According to DD-PBE0, cubic Rh₄Ti₄Sb₃As (P4̄3m) has a theoretical E_g of 1.08 eV.
At the evGW0@r²SCAN level, trigonal Cs₃ClBr₂ (P3̄m1) shows a theoretical E_g of 7.50 eV.
According to ωB97X, orthorhombic sulphuryl chloride (SO₂Cl₂) (Fdd2) (at 1 GPa) has a theoretical E_g of 11.18 eV.
According to DFT-r2SCAN, monoclinic HfMo₂TiO₈ (hafnium molybdenum titanium oxide) (P2/m) has a theoretical E_g of 0.00 eV.
At the OFR2 level, monoclinic C₈H₁₀ (P2₁/c) shows a theoretical E_g of 4.35 eV.
At the DFT-HSE06 level, zinc-blende beryllium sulphide (-0.75% biaxial strain in the (111) plane) shows a theoretical E_g of 4.01 eV. In experiments on unstrained BeS (F-43m), the band gap is 5.5 eV.
According to DFT (LDA), orthorhombic KCs₃I₄ (potassium cesium iodide) (Cmmm) has a theoretical E_g of 3.74 eV.
At the r²SCAN+D3(BJ) level, tetragonal germanium(IV) bromide (GeBr₄) (I4̄2m) (at 3 GPa) shows a theoretical E_g of 2.89 eV.
According to DFT-HSE06, triclinic CsB₃S₅ (P1) (+3% uniaxial strain along [100], other dimensions held) has a theoretical E_g of 3.56 eV.
At the HSE12 level, SiN2 (Pa-3) shows a theoretical E_g of 7.36 eV.
At the HISS level, orthorhombic TaNbNi₂Si₂ (tantalum niobium nickel silicide) (Pmn2₁) shows a theoretical E_g of 0.00 eV.
At the DFT-r2SCAN level, BaSrZrTiO6 (F-43m) (+4.5% uniaxial strain along [001], other dimensions held) shows a theoretical E_g of 2.65 eV.
At the DFT-HSE06 level, Al6C3N2 (R-3m) (+1% uniaxial strain along [1-100]) shows a theoretical E_g of 0.26 eV.
At the DFT-PBEsol level, tetragonal LiCd₂InTe₄ (lithium cadmium indium telluride) (I4̄2m) shows a theoretical E_g of 1.12 eV.
According to HSEsol, trigonal Sr-Ca-Cu compound SrCa₃Cu₄ (P3m1) (+2% uniaxial strain along [1-100], other dimensions held) has a theoretical E_g of 0.00 eV.
At the LAK level, rhombohedral BiSc₂SbO₆ (R3) shows a theoretical E_g of 3.64 eV.
At the PBEsol+D3 level, trigonal AlSnTe₃ (aluminum tin telluride) (P3̄1m) (on the lattice of AlGeTe3) shows a theoretical E_g of 0.42 eV.
At the DFT-PBEsol level, orthorhombic Ba-Ni-Ga compound BaNiGa₂ (Cmcm) shows a theoretical E_g of 0.00 eV.
According to HSE12s, tetragonal GaIn₅P₂As₄ (P4mm) (at 4.5 GPa) has a theoretical E_g of 0.00 eV.
At the HSE12 level, cubic Re-Ir compound Re₃Ir (Pm3̄m) (-1% biaxial strain in the (001) plane) shows a theoretical E_g of 0.00 eV.
At the SG4 level, Lu4CuIn3 (P4/mmm) (+2.4% biaxial strain in the (001) plane, other dimensions held) shows a theoretical E_g of 0.00 eV.
At the revTPSS level, monoclinic TaNb₄MoC₃ (tantalum niobium molybdenum carbide) (Cm) shows a theoretical E_g of 0.00 eV.
At the DFT-PBEsol level, hexagonal zirconium ruthenium phosphide (-1% biaxial strain in the (11-20) plane) shows a theoretical E_g of 0.00 eV. Measurements on unstrained ZrRuP (hexagonal ZrRuSi type (ordered Fe2P), P-62m) find a band gap of 0 eV (a metal, no gap).
At the DFT-r2SCAN level, Mo3RuIrPt (Amm2) (at 8 GPa) shows a theoretical E_g of 0.00 eV.
According to DFT-HSE06, Ni2RhAl5 (Imm2) has a theoretical E_g of 0.00 eV.
According to DD-PBE0, monoclinic C₃₄H₂₂S₄ (C2/m) (at 0.5 GPa) (remark: doubtful: the k-mesh, or the interpolation on it, may be too coarse) has a theoretical E_g of 1.58 eV.
At the DFT (LDA) level, Ca3Al3Sn2TaO14 (P321) shows a theoretical E_g of 3.04 eV.
At the r²SCAN+rVV10 level, orthorhombic Ti₂NbMoS₈ (titanium niobium molybdenum sulfide) (Pmm2) (-2% uniaxial strain along [100]) shows a theoretical E_g of 0.00 eV.
At the DFT (LDA) level, cubic Co-In compound Co₇In (Fm3̄m) (at 2.5 GPa) shows a theoretical E_g of 0.00 eV.
According to DFT-HSE06, tetragonal MgNi₂B₂ (magnesium nickel boride) (I4/mmm) has a theoretical E_g of 0.00 eV.
According to DFT (LDA), monoclinic SrCaO₄ (strontium calcium oxide) (C2) has a theoretical E_g of 2.69 eV.
According to PBEsol+DMFT, tetragonal BeFe₂Si (beryllium iron silicide) (P4/mmm) has a theoretical E_g of 0.00 eV.